MgSb2O6 (P-31m) / SevenNet-l3i5 (machine-learned potential) / shear modulus (Hill average): 57.84 GPa / Young's modulus (Hill average): 147.9 GPa / elastic constant C11: 262.3 GPa / elastic constant C12: 116.8 GPa / elastic constant C13: 53.15 GPa / elastic constant C33: 127.1 GPa
Zn3STe2 (P3m1) / GGA-PBEsol / shear modulus (Hill average): 24.79 GPa / Young's modulus (Hill average): 64.78 GPa / elastic constant C11: 89.37 GPa / elastic constant C12: 40.95 GPa / elastic constant C13: 32.62 GPa
RbNa2TcO4 (I-4) / PET-OMat-S (machine-learned potential) / shear modulus (Hill average): 16.88 GPa / Young's modulus (Hill average): 44.09 GPa / elastic constant C11: 75.59 GPa / elastic constant C12: 23.17 GPa / elastic constant C13: 28.47 GPa / elastic constant C33: 41.68 GPa
Mg2Zn3STe4 (R3m) / PET-MAD-S 1.6 (machine-learned potential) / shear modulus (Hill average): 18.43 GPa / Young's modulus (Hill average): 48.48 GPa / elastic constant C11: 71.35 GPa / elastic constant C12: 29.36 GPa / elastic constant C13: 26.48 GPa / elastic constant C33: 87.56 GPa
Mg2SbN3 (C2/c) / SevenNet-l3i5 (machine-learned potential) / shear modulus (Hill average): 58.00 GPa / Young's modulus (Hill average): 151.2 GPa / Poisson's ratio (Hill average): 0.304 / longitudinal speed of sound in a polycrystal: 6.784 km/s / transverse speed of sound in a polycrystal: 3.603 km/s / elastic Debye temperature: 507.8 K
barium aluminum oxide Ba2Al2O5 (P4/mmm) / SevenNet-0 (machine-learned potential) / shear modulus (Hill average): 66.08 GPa / Young's modulus (Hill average): 168.9 GPa / elastic constant C11: 181.8 GPa / elastic constant C12: 139.7 GPa / elastic constant C13: 65.03 GPa / elastic constant C33: 240.7 GPa
LiIn3 intermetallic (Pm-3m) / SevenNet-l3i5 (machine-learned potential) / shear modulus (Hill average): 3.88 GPa / Young's modulus (Hill average): 11.21 GPa / elastic constant C11: 41.16 GPa / elastic constant C12: 29.26 GPa / elastic constant C44: 2.90 GPa / Poisson's ratio (Hill average): 0.444
copper zirconium antimonide CuZr2Sb3 (P-4m2) / PET-OMAD-S (machine-learned potential) / shear modulus (Hill average): 42.40 GPa / Young's modulus (Hill average): 110.5 GPa / elastic constant C11: 133.5 GPa / elastic constant C12: 70.32 GPa / elastic constant C13: 70.13 GPa / elastic constant C33: 158.4 GPa
vanadium manganese cobalt silicide V2Mn3CoSi2 (R3m) / GGA-PBEsol / shear modulus (Hill average): 147.0 GPa / Young's modulus (Hill average): 373.3 GPa / elastic constant C11: 466.3 GPa / elastic constant C12: 173.9 GPa / elastic constant C13: 170.4 GPa / elastic constant C33: 469.8 GPa
LaMnAl6 (P4/mmm) / MACE-MPA-0 (machine-learned potential) / shear modulus (Hill average): 39.94 GPa / Young's modulus (Hill average): 102.2 GPa / elastic constant C11: 133.5 GPa / elastic constant C12: 35.40 GPa / elastic constant C13: 55.43 GPa / elastic constant C33: 140.0 GPa
Ti8Fe6IrRh intermetallic (I4/mmm) / PET-OMat-S (machine-learned potential) / shear modulus (Hill average): 70.41 GPa / Young's modulus (Hill average): 187.0 GPa / elastic constant C11: 270.6 GPa / elastic constant C12: 119.3 GPa / elastic constant C13: 146.4 GPa / elastic constant C33: 269.0 GPa
Sr6SbP5 (P31m) / PET-OMat-S (machine-learned potential) / shear modulus (Hill average): 21.77 GPa / Young's modulus (Hill average): 55.43 GPa / elastic constant C11: 72.53 GPa / elastic constant C12: 31.40 GPa / elastic constant C13: 20.96 GPa / elastic constant C33: 75.48 GPa
Cd3Zn2STe4 (R3m) / Stillinger-Weber (force field) / shear modulus (Hill average): 21.24 GPa / Young's modulus (Hill average): 55.75 GPa / elastic constant C11: 78.43 GPa / elastic constant C12: 36.29 GPa / elastic constant C13: 32.64 GPa / elastic constant C33: 85.86 GPa
TeAsBr (P3m1) / PET-MAD-S 1.6+D3(BJ) (machine-learned potential) / shear modulus (Hill average): 15.61 GPa / Young's modulus (Hill average): 38.44 GPa / elastic constant C11: 63.38 GPa / elastic constant C12: 16.47 GPa / elastic constant C13: 11.18 GPa / elastic constant C33: 28.05 GPa
HgCd5Se4Te2 (P3m1) / Stillinger-Weber (force field) / shear modulus (Hill average): 23.95 GPa / Young's modulus (Hill average): 61.68 GPa / elastic constant C11: 80.85 GPa / elastic constant C12: 33.12 GPa / elastic constant C13: 30.21 GPa / elastic constant C33: 87.35 GPa
ordered K2Cd0.5Zn0.5Sn (C2/m) / MACE-MPA-0 (machine-learned potential) / shear modulus (Hill average): 6.49 GPa / Young's modulus (Hill average): 16.69 GPa / Poisson's ratio (Hill average): 0.287 / longitudinal speed of sound in a polycrystal: 2.601 km/s / transverse speed of sound in a polycrystal: 1.423 km/s / elastic Debye temperature: 141.7 K
LiAlC4N4 (P-43m) / PET-OMAD-S+D3(BJ) (machine-learned potential) / shear modulus (Hill average): 1.68 GPa / Young's modulus (Hill average): 4.96 GPa / elastic constant C11: 32.44 GPa / elastic constant C12: 31.80 GPa / elastic constant C44: 4.22 GPa / Poisson's ratio (Hill average): 0.474
zinc copper gallium selenide Zn2CuGaSe4 (Amm2) / MACE-MPA-0 (machine-learned potential) / shear modulus (Hill average): 21.51 GPa / Young's modulus (Hill average): 56.73 GPa / Poisson's ratio (Hill average): 0.319 / longitudinal speed of sound in a polycrystal: 3.959 km/s / transverse speed of sound in a polycrystal: 2.042 km/s / elastic Debye temperature: 238.2 K
BaZrP2 (R-3m) / PET-MAD-S 1.6 (machine-learned potential) / shear modulus (Hill average): 50.67 GPa / Young's modulus (Hill average): 123.5 GPa / elastic constant C11: 134.4 GPa / elastic constant C12: 31.18 GPa / elastic constant C13: 45.57 GPa / elastic constant C33: 146.3 GPa
Mo3Ir2 intermetallic (P4/mmm) / PET-OMAD-S (machine-learned potential) / shear modulus (Hill average): 97.52 GPa / Young's modulus (Hill average): 262.8 GPa / elastic constant C11: 545.2 GPa / elastic constant C12: 110.4 GPa / elastic constant C13: 206.9 GPa / elastic constant C33: 443.9 GPa
SnKCs2OF5 (I4mm) / GGA-PBEsol / shear modulus (Hill average): 17.09 GPa / Young's modulus (Hill average): 43.71 GPa / elastic constant C11: 55.82 GPa / elastic constant C12: 30.95 GPa / elastic constant C13: 17.34 GPa
RuHf3C2N2 (R-3m) / PET-OMat-S (machine-learned potential) / shear modulus (Hill average): 152.7 GPa / Young's modulus (Hill average): 379.9 GPa / elastic constant C11: 446.9 GPa / elastic constant C12: 153.9 GPa / elastic constant C13: 147.7 GPa / elastic constant C33: 434.2 GPa
cesium bismuth sulfide CsBiS2 (R3m), same cell size and shape as CsBiSe2 / LDA / shear modulus (Hill average): 17.41 GPa / Young's modulus (Hill average): 42.67 GPa / elastic constant C11: 52.71 GPa / elastic constant C12: 12.40 GPa / elastic constant C13: 11.32 GPa
B2AsSb (R3m) / r²SCAN / shear modulus (Hill average): 106.9 GPa / Young's modulus (Hill average): 246.5 GPa / elastic constant C11: 267.6 GPa / elastic constant C12: 47.07 GPa / elastic constant C13: 35.29 GPa
La2YBiO4Te2 (Amm2) / GGA-PBEsol / shear modulus (Hill average): 35.44 GPa / Young's modulus (Hill average): 92.02 GPa / Poisson's ratio (Hill average): 0.298 / longitudinal speed of sound in a polycrystal: 4.114 km/s / transverse speed of sound in a polycrystal: 2.205 km/s
calcium iridium zinc silicide Ca2Ir4ZnSi3 (P-4m2), same cell size and shape as Ca2Ir4ZnGe3 / PET-OMAD-S (machine-learned potential) / shear modulus (Hill average): 46.16 GPa / Young's modulus (Hill average): 122.8 GPa / elastic constant C11: 183.2 GPa / elastic constant C12: 82.82 GPa / elastic constant C13: 95.23 GPa / elastic constant C33: 170.0 GPa
FePt4Pd4 (I4/mmm) / PET-OMat-S (machine-learned potential) / shear modulus (Hill average): 68.44 GPa / Young's modulus (Hill average): 179.7 GPa / elastic constant C11: 256.4 GPa / elastic constant C12: 87.42 GPa / elastic constant C13: 134.3 GPa / elastic constant C33: 215.1 GPa
lead tin titanium oxide Pb2SnTiO6 (Fm-3m) / MACE-MPA-0+D3(BJ) (machine-learned potential) / shear modulus (Hill average): 33.94 GPa / Young's modulus (Hill average): 95.45 GPa / elastic constant C11: 284.2 GPa / elastic constant C12: 112.1 GPa / elastic constant C44: 16.07 GPa / Poisson's ratio (Hill average): 0.406
ordered PbSe0.8Te0.2 (P63/mmc) / PET-OMat-S (machine-learned potential) / shear modulus (Hill average): 7.01 GPa / Young's modulus (Hill average): 19.74 GPa / energy relative to the P3m1 order: 0.585 meV/atom / Poisson's ratio (Hill average): 0.408
Au7Pt2 intermetallic (P-31m) / SevenNet-l3i5 (machine-learned potential) / shear modulus (Hill average): 24.41 GPa / Young's modulus (Hill average): 69.59 GPa / elastic constant C11: 195.2 GPa / elastic constant C12: 136.1 GPa / elastic constant C13: 132.3 GPa / elastic constant C33: 208.6 GPa
barium iridium platinum sulfide BaIrPtS6 (P312) / MACE-MPA-0 (machine-learned potential) / shear modulus (Hill average): 5.88 GPa / Young's modulus (Hill average): 16.91 GPa / elastic constant C11: 63.28 GPa / elastic constant C12: 49.85 GPa / elastic constant C13: 31.17 GPa / elastic constant C33: 64.06 GPa
ordered Mg0.5Hg0.5S (P3m1) / PET-MAD-S 1.6 (machine-learned potential) / shear modulus (Hill average): 16.18 GPa / Young's modulus (Hill average): 44.25 GPa / elastic constant C11: 78.13 GPa / elastic constant C12: 48.64 GPa / elastic constant C13: 39.43 GPa / elastic constant C33: 90.19 GPa